* Au2VNb2(001) slab (space group I4/mmm), film thickness 22.8 Å: r2SCAN+SOC electronic density of states near the Fermi level (within about 0.2 eV) 0.791 states/eV per atom
* Rh2Ir7(10-10) slab (space group P-31m), film thickness 8.1 Å: PBEsol (remark: doubtful) electronic density of states near the Fermi level (within about 0.2 eV) 1.223 states/eV per atom
* Hg2Yb, (11-20) film, thickness of about 10 Å, with substitution of the outermost Hg by Mg: r2SCAN (remark: doubtful) electronic density of states near the Fermi level (within about 0.2 eV) 0.742 states/eV per atom
* MnTaTi2(110) slab (space group P4/mmm), film thickness 8.4 Å: HSE06 electronic density of states near the Fermi level (within about 0.2 eV) 0.637 states/eV per atom
* Al3Ni5(100) slab (space group Pbam), film thickness 7.4 Å: HSE06 electronic density of states near the Fermi level (within about 0.2 eV) 0.373 states/eV per atom
* Rh4Zr3Mg(11-20) slab (space group R-3m), film thickness 6.8 Å: HSE03 electronic density of states near the Fermi level (within about 0.2 eV) 0.577 states/eV per atom
* AlIn2F6(010) slab (space group C2/m), film thickness 10.8 Å: r2SCAN+D4 electronic density of states near the Fermi level (within about 0.2 eV) 0.052 states/eV per atom
* NbCo3, (0001) film, about 14 Å thick, with Rh for the outermost Co: HSEsol electronic density of states near the Fermi level (within about 0.2 eV) 0.542 states/eV per atom
* Sn3AuCa3Ge2 (space group P-62m): r2SCAN electronic density of states near the Fermi level (within about 0.2 eV) 0.384 states/eV per atom
* GaCuNiRh, (110) film, thickness of about 8 Å, with substitution of the outermost Cu by Au: HSE06 (remark: doubtful) electronic density of states near the Fermi level (within about 0.2 eV) 0.318 states/eV per atom
* AuNi(101) slab (space group P4/nmm), film thickness 10.4 Å: PBEsol electronic density of states near the Fermi level (within about 0.2 eV) 1.301 states/eV per atom, spin polarization ratio near the Fermi energy -67.74 %, highest spin magnetic moment among all atomic sites 0.679 μB
* InTa3, (110) film, film thickness ~7 Å: PBEsol electronic density of states near the Fermi level (within about 0.2 eV) 0.965 states/eV per atom
* Ag3Au(010) slab (space group C2/m), film thickness 4.3 Å: r2SCAN+D3(BJ) electronic density of states near the Fermi level (within about 0.2 eV) 0.265 states/eV per atom
* Ag5Zr(110) slab (space group P4/mmm), film thickness 4.1 Å: LDA (remark: doubtful) electronic density of states near the Fermi level (within about 0.2 eV) 0.851 states/eV per atom
* ZrScP2(11-20) slab (space group R-3m), film thickness 9.2 Å: r2SCAN electronic density of states near the Fermi level (within about 0.2 eV) 0.317 states/eV per atom
* Ag7Cu3 (space group Amm2), (010) surface, 4.0 Å film: HSE06 electronic density of states near the Fermi level (within about 0.2 eV) 0.289 states/eV per atom
* Au8Ag3Al2 (space group Cmmm), (010) surface, 14.9 Å film: LDA (remark: doubtful) electronic density of states near the Fermi level (within about 0.2 eV) 0.241 states/eV per atom
* ZnTi5Sb2(101) slab (space group I4/mcm), film thickness 11.4 Å: SOGGA electronic density of states near the Fermi level (within about 0.2 eV) 1.117 states/eV per atom
* Cu2Ti(10-10) slab (space group P6/mmm), film thickness 3.6 Å: HSE06 electronic density of states near the Fermi level (within about 0.2 eV) 0.799 states/eV per atom
* ZrCoGe (space group Pnma), (001) surface, 14.3 Å film: LDA electronic density of states near the Fermi level (within about 0.2 eV) 0.897 states/eV per atom
* AlGaFe3 (space group R-3m): r2SCAN electronic density of states near the Fermi level (within about 0.2 eV) 0.472 states/eV per atom, spin polarization ratio near the Fermi energy -23.93 %, highest spin magnetic moment among all atomic sites 2.377 μB
* Cu5Au(10-10) slab (space group P-62m), film thickness 15.6 Å: r2SCAN+SOC (remark: doubtful) electronic density of states near the Fermi level (within about 0.2 eV) 0.302 states/eV per atom
* MoTi4N4 (space group I4/m): HSE06 electronic density of states near the Fermi level (within about 0.2 eV) 0.203 states/eV per atom
* CrBa3N3(0001) slab (space group P63/m), film thickness 13.5 Å: PBEsol electronic density of states near the Fermi level (within about 0.2 eV) 0.280 states/eV per atom